intermetallic Pd₆HfSn (Fm3̄m)
functional: HSE
remark: doubtful: it includes the strain energy of another functional's geometry
mixing energy relative to Pd₃Sn and Pd₃Hf in the Pm3̄m structure: 11.66 meV per atom